| Formula | System | Method | Remark | Result |
|---|---|---|---|---|
| bare (111) face of copper | reaction PhCOOH → C7H5O2* + H* (by O-H scission; PhCOOH = benzoic acid), surface cell area 0.88 nm², p = 10 Pa | transition-state theory on rev-vdW-DF2//r2SCAN+rVV10 | this method missed its lab check on sticking probabilities | Arrhenius E_a of the reaction from the adsorbed state at 250 °C 0.60 eV; base-10 logarithm of the unimolecular rate constant from the adsorbed state in s⁻¹ at 250 °C 6.8; log10(k_rev/s⁻¹) at 250 °C 5.0; log10 γ (γ = reaction probability per collision) at 250 °C -4.6 |
| bare Ru(0001) | reaction HfCpCl3 → C5H4Cl3Hf* + H* (by C-H scission; HfCpCl3 = trichloro(cyclopentadienyl)hafnium) at a full inhibitor layer of butanethiol (bound by BuSH → C4H9S* + ½ H2; 5.7 per nm²), less one molecule per cell,, 1.57 nm² cell, gas at 10 Pa | transition-state theory on optB88-vdW//r2SCAN+rVV10 | not checked against measurements; an unconfirmed saddle; with estimated vibrations | Arrhenius E_a of the reaction from the adsorbed state at 250 °C 1.22 eV; base-10 logarithm of the unimolecular rate constant from the adsorbed state in s⁻¹ at 250 °C 0.2; log10(k_rev/s⁻¹) at 250 °C 9.6; log10 γ (γ = reaction probability per collision) at 250 °C -11.6 |
| bare Mo(110) | reaction HfCl4 → HfCl3* + Cl* at a full inhibitor layer of 3-hexyne (bound by hexyne → C6H9* + ½ H2; 3.3 per nm²), less one molecule per cell,, 1.54 nm² cell, gas at 10 Pa | transition-state theory on rev-vdW-DF2//r2SCAN+rVV10 | not checked against measurements; from a constrained structure, not a true saddle; the rate leaves out the wait in a deeper state, so may be far too fast; the top may be a constrained point on the way into the layer; with estimated vibrations | Arrhenius E_a of the reaction from the adsorbed state at 250 °C 0.36 eV; base-10 logarithm of the unimolecular rate constant from the adsorbed state in s⁻¹ at 250 °C 9.4; log10(k_rev/s⁻¹) at 250 °C -2.7; log10 γ (γ = reaction probability per collision) at 250 °C -3.9 |
| methylated amorphous SiO2 (a model of SiOCH), with 2.8 Si-CH3 and 1.4 OH per nm² | reaction O-H* + SiMe3(NHSiMe3) → O-SiMe3* + SiMe3(NH2) (SiMe3(NHSiMe3) = hexamethyldisilazane), 1.45 nm² cell, gas at 10 Pa | transition-state theory on r2SCAN+rVV10 | this method missed its lab check on sticking probabilities; one patch of a glass that a learned potential made; the slab may have a lower form | Arrhenius E_a of the reaction from the adsorbed state at 250 °C 0.86 eV; log10 A (s⁻¹), reaction from the adsorbed state, 250 °C 11.6; base-10 logarithm of the unimolecular rate constant from the adsorbed state in s⁻¹ at 250 °C 3.3; log10(k_rev/s⁻¹) at 250 °C -0.3; log10 γ (γ = reaction probability per collision) at 250 °C -7.0 |
| Si0.5Ge0.5(100)(2×1) at 1 ML H coverage (one H on each dimer atom) | reaction Ge2H6 → GeH2(GeH3)* + H* (opening one of the surface's Si-Ge bonds), surface cell area 1.22 nm², p = 10 Pa | transition-state theory on r2SCAN+rVV10 | this method missed its lab check on sticking probabilities; one random arrangement of the alloy; with estimated vibrations | Arrhenius E_a of the reaction from the adsorbed state at 250 °C 2.00 eV; log10 A (s⁻¹), reaction from the adsorbed state, 250 °C 12.8; base-10 logarithm of the unimolecular rate constant from the adsorbed state in s⁻¹ at 250 °C -6.4; log10(k_rev/s⁻¹) at 250 °C -8.1; log10 γ (γ = reaction probability per collision) at 250 °C -19.7 |
| amorphous TiO2 with 4.1 OH per nm², carrying the product of Mo(CO)6 → Mo(CO)5* + CO | reaction Mo(CO)5* + H2 → Mo(CO)5(H2) (which leaves the surface), 1.46 nm² cell, gas at 10 Pa | transition-state theory on HSE06-D3(BJ)//r2SCAN+rVV10 | not checked against measurements; one patch of a glass that a learned potential made | Arrhenius E_a of the reaction from the adsorbed state at 250 °C 0.73 eV; base-10 logarithm of the unimolecular rate constant from the adsorbed state in s⁻¹ at 250 °C 4.4; log10(k_rev/s⁻¹) at 250 °C 8.2; Arrhenius activation energy for desorption of the gaseous product at 250 °C 0.74 eV; log10 of the desorption rate constant of the gaseous product in s⁻¹ at 250 °C 10.9; log10 γ (γ = reaction probability per collision) at 250 °C -8.0 |
| bare W(110) | reaction C5HF6O2* + H2 → Hhfac + H* at a full inhibitor layer of hexafluoroacetylacetone (enol) (bound by Hhfac → C5HO2F6* + ½ H2; 2.0 per nm²), 1.48 nm² cell, gas at 10 Pa | transition-state theory on optB88-vdW//r2SCAN+rVV10 | r2SCAN+rVV10 missed its lab check on layers' densities and losses; the adsorbed molecule has a nearly broken bond | Arrhenius E_a of the reaction from the adsorbed state at 250 °C 1.25 eV; base-10 logarithm of the unimolecular rate constant from the adsorbed state in s⁻¹ at 250 °C 0.6 |
| amorphous Si3N4 film surface with NH2 and NH site densities of 4.3 and 4.3 nm⁻², respectively | reaction N-H* + Ti(NMe2)4 → N-Ti(NMe2)3* + HNMe2 (Ti(NMe2)4 = tetrakis(dimethylamido)titanium), surface cell area 1.16 nm², p = 10 Pa | transition-state theory on rev-vdW-DF2//r2SCAN+rVV10 | this method missed its lab check on sticking probabilities; its edge-sharing tetrahedra may be unusually reactive; one patch of a glass that a learned potential made; the slab has a lower form | Arrhenius E_a of the reaction from the adsorbed state at 250 °C 0.46 eV; base-10 logarithm of the unimolecular rate constant from the adsorbed state in s⁻¹ at 250 °C 6.0; log10(k_rev/s⁻¹) at 250 °C 10.6; log10 γ (γ = reaction probability per collision) at 250 °C -5.5 |
| non-crystalline HfO2 with 6.7 surface OH groups per square nanometer | reaction [C5H7O2]* + Hf(OtBu)4 → OtBu* + [C5H7O2]Hf(OtBu)3* (Hf(OtBu)4 = tetrakis(tert-butoxo)hafnium) at a full inhibitor layer of acetylacetone (enol) (bound by Hacac + OH* → C5H7O2* + H2O; 3.3 per nm²), surface cell area 1.19 nm², p = 10 Pa | transition-state theory on ωB97M-V//r2SCAN+rVV10 | not checked against measurements; a higher saddle may lie on the way; an unconfirmed saddle; crowded by its periodic images; one patch of a glass that a learned potential made; with estimated vibrations | Arrhenius E_a of the reaction from the adsorbed state at 250 °C 3.22 eV; base-10 logarithm of the unimolecular rate constant from the adsorbed state in s⁻¹ at 250 °C -22.3 |
| hydroxylated ZrO2(-111) in the monoclinic phase, with 4.5 bridging OH/nm² | reaction [C4H10O3P]H* + MoO2Cl2 → [C4H10O3P]MoO2Cl* + HCl at a full inhibitor layer of butylphosphonic acid (bound by BuPO3H2 + OH* → PC4H10O3* + H2O; 4.5 per nm²), surface cell area 1.33 nm², p = 10 Pa | transition-state theory on r2SCAN+rVV10 | not checked against measurements; an unconfirmed saddle; the reference layer relaxed to a lower form; with estimated vibrations | Arrhenius E_a of the reaction from the adsorbed state at 400 °C 0.67 eV; log10 A (s⁻¹), reaction from the adsorbed state, 400 °C 12.4; base-10 logarithm of the unimolecular rate constant from the adsorbed state in s⁻¹ at 400 °C 7.4; log10 γ (γ = reaction probability per collision) at 400 °C -6.2 |
| clean TiN(100) surface | reaction GaMe3 → C3H8Ga* + H* (by C-H scission, on the surface's metal atoms; GaMe3 = trimethylgallium), surface cell area 1.16 nm², p = 10 Pa | transition-state theory on rev-vdW-DF2//r2SCAN+rVV10 | this method missed its lab check on sticking probabilities | Arrhenius E_a of the reaction from the adsorbed state at 250 °C 1.69 eV; base-10 logarithm of the unimolecular rate constant from the adsorbed state in s⁻¹ at 250 °C -3.5; log10(k_rev/s⁻¹) at 250 °C 6.6; log10 γ (γ = reaction probability per collision) at 250 °C -11.7 |
| non-crystalline Al2O3 with 7.2 surface OH groups per square nanometer | reaction O-H* + MoF6 → O-MoF5* + HF at a full inhibitor layer of (dimethylamino)trimethylsilane (bound by SiMe3(NMe2) + H* → SiC3H9* + C2H7N; 2.7 per nm²), less one molecule per cell,, surface cell area 1.11 nm², p = 10 Pa | transition-state theory on r2SCAN+rVV10 | not checked against measurements; one patch of a glass that a learned potential made; the slab has a lower form; with estimated vibrations | Arrhenius E_a of the reaction from the adsorbed state at 400 °C 0.66 eV; log10 A (s⁻¹), reaction from the adsorbed state, 400 °C 13.2; base-10 logarithm of the unimolecular rate constant from the adsorbed state in s⁻¹ at 400 °C 8.3; log10(k_rev/s⁻¹) at 400 °C 5.2; log10 γ (γ = reaction probability per collision) at 400 °C -2.1 |
| bare TiSi2(001) in the C54 phase | reaction Ru(tmm)(CO)3 → Ru(CO)3* + tmm* (Ru(tmm)(CO)3 = tricarbonyl(trimethylenemethane)ruthenium) at a full inhibitor layer of aniline (bound by aniline → C6H6N* + H*; 4.5 per nm²), surface cell area 1.57 nm², p = 10 Pa | transition-state theory on rev-vdW-DF2//r2SCAN+rVV10 | not checked against measurements; from a constrained structure, not a true saddle; the inhibitors move aside, over an unknown barrier; the slab has a lower form; with estimated vibrations | Arrhenius E_a of the reaction from the adsorbed state at 250 °C 3.95 eV; base-10 logarithm of the unimolecular rate constant from the adsorbed state in s⁻¹ at 250 °C -26.6; log10 γ (γ = reaction probability per collision) at 250 °C -41.9 |
| Cu2O(100) with 5.6 bridging OH/nm² (model of native copper oxide) | reaction CoCp(CO)2 → Co(C5H5)(CO)* + CO (CoCp(CO)2 = dicarbonyl(cyclopentadienyl)cobalt), surface cell area 1.43 nm², p = 10 Pa | transition-state theory on rev-vdW-DF2//r2SCAN+rVV10 | this method missed its lab check on sticking probabilities; a structure isn't fully relaxed | Arrhenius E_a of the reaction from the adsorbed state at 250 °C 1.22 eV; base-10 logarithm of the unimolecular rate constant from the adsorbed state in s⁻¹ at 250 °C 0.2; log10(k_rev/s⁻¹) at 250 °C 12.1; log10 γ (γ = reaction probability per collision) at 250 °C -12.8 |